Computed values

Within HSE06@PBE, In₂PI (P6̄m2, hexagonal) is found to have a calculated E_g of 0.82 eV.
Measurements on unstrained GaP (F-43m) find a band gap of 2.24 eV (300 K). gallium phosphide (GaP) (constrained to the AlP lattice) was studied in GW (G0W0@LDA), where its calculated E_g equals 2.31 eV.